DFT results

crystal	space group	system	method	result
AlGaIn₂N₄	#156	+1.6% biaxial strain in the (0001) plane	HSE06@PBE	calculated bandgap 1.5 eV
HfO₈Ti₃	#8	-	GFN1-xTB (tight binding)	calculated Eg (direct) 2.022 eV